{"formula": "orthorhombic Ni₂InSb (nickel indium antimonide)", "sg": "Pmn2₁, no. 31", "xc": "PET-OMat-S (machine-learned potential)", "remark": "doubtful: it relaxed to a cell whose proportions differ from the given one's by over 8%", "shear modulus (Hill average) [GPa]": 29.04, "Young's modulus (Hill average) [GPa]": 78.44, "Poisson's ratio (Hill average)": 0.351, "longitudinal speed of sound in a polycrystal [km/s]": 3.815, "transverse speed of sound in a polycrystal [km/s]": 1.830, "elastic Debye temperature [K]": 238.5}
{"formula": "SnGe4Si", "sg": "P3m1", "xc": "PET-MAD-S 1.6 (machine-learned potential)", "shear modulus (Hill average) [GPa]": 33.80, "Young's modulus (Hill average) [GPa]": 85.60, "elastic constant C11 [GPa]": 108.7, "elastic constant C12 [GPa]": 39.07, "elastic constant C13 [GPa]": 32.51, "elastic constant C33 [GPa]": 123.9}